[HSE06] an O vacancy near the interface of SiO2 on Si(111), 5.6 Å into the amorphous SiO2 from interface 2, at a site bonded to 2 Si (remark: one site in one model; one charge is only metastable; this method missed its lab check): ΔQ (+2/+1) = 4.4 amu^½ Å
[HSE06] β-silicon nitride (#176), nitrogen antisite on the silicon site (N(Si)), spin state with total moment 0 μB for defect charge -3 and 1 μB for defect charge -4, metastable form of the defect at charge -3 (remark: one charge is never the lowest (negative U); the same atoms are lower as another defect; an unsure charge correction): ΔQ (-3/-4) = 3.95 amu^½ Å, maximum atomic displacement between charge states -3 and -4 = 0.68 Å
[HISS] alpha-quartz silica (#154), scandium-on-silicon substitution (Sc(Si)), spin magnetic moments of 1 and 0 μB in charge states 0 and -1, respectively: ΔQ (0/-1) = 2.76 amu^½ Å, maximum atomic displacement between charge states 0 and -1 = 0.24 Å
[HSE06] diamond cubic Si (Fd-3m), Ag on Si's site, net spin 2 μB at charge +1 and 1 μB at charge 0 (remark: the spin is unsure): ΔQ (+1/0) = 1.65 amu^½ Å, maximum atomic displacement between charge states +1 and 0 = 0.10 Å